Computed values

We ran r²SCAN+U+rVV10 on Cs₂LiMnCl₆ (C2/m) and found that its mean atomic volume is 27 Å³ per atom.
We ran r2SCAN on La₆Ga₅Al (Immm) and found that its width of the hyperbolic region is 0.00 eV and its average imaginary part of the interband relative permittivity (800–2500 nm) is 38.
We ran r²SCAN+rVV10 on RbPbI₂F (P4/mmm) and found that its basal-plane hole effective mass is 0.15 mₑ and its m*h,∥c is 0.46 mₑ.
We ran r²SCAN+rVV10 on C₉H₂₁O₄P (P6₃) and found that its main component Vzz of the EFG tensor at P is 2.60 ×10²¹ V/m² and its asymmetry parameter of the electric field gradient at P is 0.00.
When chromium tetraphosphide (C2/c) is calculated with r2SCAN, the net spin moment is 0.1 μ_B/atom.
When ordered FeGa₀.₅Al₀.₅ (P4/mmm) is calculated with r2SCAN, the G is 81.5 GPa, the Young modulus is 205 GPa, the Poisson's ratio ν is 0.26, the theoretical density is 6.75 g/cm³, the bulk modulus (K) is 142 GPa and the AU is 1.4.
We ran r2SCAN on Ba₄YCuW₂O₁₂ (P4/mmm) and found that its bulk modulus (K) is 130 GPa.
We ran r2SCAN on La₃Ni₂Ir₇ (R3̄m) and found that its Ni–Ir nearest-neighbor distance is 2.52 Å, its shortest Ir–Ir distance is 2.67 Å, its La–Ni nearest-neighbor distance is 3.09 Å and its La–Ir nearest-neighbor distance is 3.11 Å.
We ran r2SCAN on PtGeTe (P213) and found that its K/G is 1.63, its vl is 4.58 km s⁻¹, its shear wave velocity is 2.66 km s⁻¹, its average sound speed v_avg is 2.95 km s⁻¹, its Debye temperature is 319 K and its κph,min is 0.73 W/m·K.
We ran r2SCAN on Ba₂AgZn₂Al (Ibam) and found that its main component Vzz of the EFG tensor at Zn is 2.24 ×10²¹ V/m², its asymmetry parameter of the electric field gradient at Zn is 0.51, its unsigned quadrupole coupling constant (QCC) of Zn is 6.60 MHz, its highest-frequency Zn NQR line is 1.89 MHz, its main component Vzz of the EFG tensor at Al is -2.36 ×10²¹ V/m² and its asymmetry parameter of the electric field gradient at Al is 0.38.
We ran r2SCAN on Na₅OsO₆ (C2/m) and found that its antiferromagnetic transition temperature is 54 K, its T_MFA is 75 K, its Weiss constant θ is 39 K, its energy span of the magnon dispersion is 66 meV, its fastest spin-wave speed is 12 km s⁻¹ and its min. magnon speed is 5.1 km s⁻¹.
We ran r2SCAN on Y₂OS (P4/nmm) and found that its unsigned quadrupole coupling constant (QCC) of S is 2.16 MHz and its highest-frequency S NQR line is 1.08 MHz.
We ran r2SCAN on ordered CaRh₂Sn₀.₅Ge₁.₅ (P4̄m2) and found that its interband contribution to ε2 at 3 eV is 7.9 and its interband contribution to ε2 at 5 eV is 6.3.
When V6P2N (C2/m) is calculated with r2SCAN, the reflectance at a wavelength of 450 nm is 55 %, the reflectance at a wavelength of 550 nm is 56 %, the reflectance at a wavelength of 633 nm is 59 % and the reflectance at a wavelength of 650 nm is 59 %.
We ran r2SCAN on Ba₂In₃Sn (Cm) and found that its Ba 5d contribution to N(EF) in states per eV per Ba atom is 0.43, its In 5s contribution to N(EF) in states per eV per In atom is 0.042, its In 5p contribution to N(EF) in states per eV per In atom is 0.28, its Sn 5s contribution to N(EF) in states per eV per Sn atom is 0.045 and its Sn 5p contribution to N(EF) in states per eV per Sn atom is 0.31.
We ran r2SCAN on Ni₃Si₂ (Cmcm) and found that its Ni 3d contribution to N(EF) in states per eV per Ni atom is 0.32 and its Si 3p contribution to N(EF) in states per eV per Si atom is 0.18.
When FeWO₃F₂ (Cmcm) is calculated with r²SCAN+U, the G is 48.1 GPa, the Young modulus is 125 GPa, the Poisson's ratio ν is 0.30, the theoretical density is 5.96 g/cm³, the bulk modulus (K) is 97.1 GPa and the AU is 1.7.
We ran r2SCAN on SrRu2Ge3 (Cmcm) and found that its mean atomic volume is 18 Å³ per atom.
When BaAu₉Zn₃ (C2/m) is calculated with r2SCAN, the unscreened Drude plasma energy is 5.21 eV, the unscreened plasma energy (minimum over polarisation directions) is 4.93 eV, the plasmonic figure of merit −ε′/ε″ at 633 nm is 1.1, the fraction of incident sunlight absorbed by an opaque specimen is 28 %, the daylight transmittance of a 10 nm film is 30 % and the width of the hyperbolic region is 0.00 eV.
When LaYAu₂Ga₂ (P3̄m1) is calculated with r2SCAN, the La 5d contribution to N(EF) in states per eV per La atom is 0.75, the La 4f contribution to N(EF) in states per eV per La atom is 0.077, the Y 4d contribution to N(EF) in states per eV per Y atom is 0.47, the Au 5d contribution to N(EF) in states per eV per Au atom is 0.097, the Ga 4s contribution to N(EF) in states per eV per Ga atom is 0.014 and the Ga 4p contribution to N(EF) in states per eV per Ga atom is 0.46.
We ran r²SCAN+rVV10 on Sc₂SbTe (R3m) and found that its interband contribution to ε2 at 0.5 eV is 0.54, its interband contribution to ε2 at 0.75 eV is 8.9, its interband contribution to ε2 at 1 eV is 20, its interband contribution to ε2 at 1.25 eV is 12, its interband contribution to ε2 at 1.5 eV is 9.2 and its interband contribution to ε2 at 2 eV is 11.
When Rb₄Ge₃B₆O₁₇ (Cc) is calculated with r2SCAN, the stiffness matrix element C44 is 20.8 GPa, the stiffness matrix element C55 is 19.0 GPa, the stiffness matrix element C66 is 34.5 GPa, the stiffness matrix element C15 is -2.1 GPa, the stiffness matrix element C25 is 3.5 GPa and the stiffness matrix element C35 is 1.8 GPa.
We ran r²SCAN+rVV10 on La₄SiBiN (Cmcm) and found that its plasma energy is 2.17 eV, its √⟨v_F²⟩ is 3.24 ×10⁵ m/s, its ρλ is 36.0 ×10⁻¹⁶ Ω m², its lowest Drude plasma frequency is 1.58 eV, its maximum Drude plasma frequency is 2.46 eV and its best-axis ρλ is 29.9 ×10⁻¹⁶ Ω m².
We ran r²SCAN+U on BaMgTiF₇ (P2₁/c) and found that its average atomic basin volume of barium from Bader analysis is 23.5 Å^3, its average atomic basin volume of magnesium from Bader analysis is 4.5 Å^3, its average atomic basin volume of titanium from Bader analysis is 8.0 Å^3 and its average atomic basin volume of fluorine from Bader analysis is 13.8 Å^3.
When Cs₂RbNpBr₆ (P2₁/c) is calculated with r²SCAN+rVV10 shifted to the HSE06 gap, the refractive index at 589 nm for light polarized at 14° to a is 1.67, the refractive index at 589 nm at 20° to the c axis is 1.68 and the nb(589 nm) is 1.69.
When Ba3Sr2LaTe6 (C2/m) is calculated with r²SCAN+rVV10, the ΔHf is -2.0 eV/atom.
When LiRhF6 (R-3) is calculated with HSE06, the computed Eg^dir is 2.02 eV.
When Rb₂Ce₂Se₅ (Cmce) is calculated with r²SCAN+rVV10, the number of electrons in occupied 4p states per Rb atom is 6.0, the barycentre of the filled part of the Rb 4p band referenced to the valence band edge Ev is -10.70 eV, the number of electrons in occupied 5d states per Ce atom is 2.1, the number of electrons in occupied 4f states per Ce atom is 1.1, the barycentre of the filled part of the Ce 4f band referenced to the valence band edge Ev is -0.92 eV and the number of electrons in occupied 4p states per Se atom is 4.6.
We ran r²SCAN+U on U₂ClF₆ (C2/m) and found that its site-resolved magnetic moment (U) is 2.12 μ_B and its site-resolved magnetic moment (Cl) is -0.03 μ_B.
When Ba₂TiVS₆ (C2/m) is calculated with r2SCAN, the barycentre of the filled part of the S 3p band referenced to the valence band edge Ev is -2.66 eV.
When VPd₄Pt (P2/m) is calculated with r2SCAN, the N(EF) with SOC is 0.85 per eV per atom.
We ran r2SCAN on Cs₂LiGaF₆ (P3̄m1) and found that its unsigned quadrupole coupling constant (QCC) of Li is 0.107 MHz, its highest-frequency Li NQR line is 0.054 MHz, its main component Vzz of the EFG tensor at Ga is -1.90 ×10²¹ V/m², its asymmetry parameter of the electric field gradient at Ga is 0.00, its unsigned quadrupole coupling constant (QCC) of Ga is 7.86 MHz and its highest-frequency Ga NQR line is 3.93 MHz.